{"compound": "WC-type TaN", "method": "r²SCAN", "contribution of {0001} to the surface area of the equilibrium crystal shape (ECS) [%]": 2}
{"compound": "monoclinic Ag₂CdSiSe₂S₂", "space_group": "C2", "system": "(310) facet", "method": "r²SCAN", "surface energy γ [J/m^2]": 0.38}